Calculated properties

r2SCAN run on cubic Ge [Fd-3m], sodium interstitial at the 30° Shockley partial, Burgers vector 1/6⟨112⟩, line along ⟨110⟩, glide plane (111), core structure: glide set, with its core atoms paired along the line, one defect per 16.1 Å of line finished: shortest interatomic distance from Na in the bulk crystal (charge state +1) = 2.61 Å, Lowdin charge of Na, bulk defect in charge state +1 = 0.76 e
r2SCAN run on hexagonal ZnO [P63mc], Na replacing Zn at an edge-type threading dislocation with an a-type Burgers vector, Burgers vector 1/3⟨11-20⟩, line along [0001], glide plane (1-100), core structure: 8 ring, one defect per 10.4 Å of line finished: shortest interatomic distance to Na at the core in charge state -1 = 2.33 Å, Löwdin charge on Na at the dislocation core in charge state -1 = 0.68 e, distance from the dislocation core center to the most stable site, q = -1 = 2.1 Å, ΔV/V (Voronoi) of its most favorable site in the clean core (q = -1) = 3.1 %